First-principles data

knock-on displacement of Tl in GaAs at a strain of −1.72% by PBEsol Born-Oppenheimer dynamics -> threshold energy for atomic displacement 8.60 eV
knock-on displacement of Al in GaAs at a strain of +2% by PBEsol Born-Oppenheimer dynamics -> threshold energy for atomic displacement 7.14 eV
knock-on displacement of Cd in GaP at a strain of +0.8% by VASP (LDA) -> threshold energy for atomic displacement 9.06 eV, threshold electron energy Eth for atomic displacement 347 keV, Frenkel-pair formation energy EFP 4.50 eV, activation energy for return 0.285 eV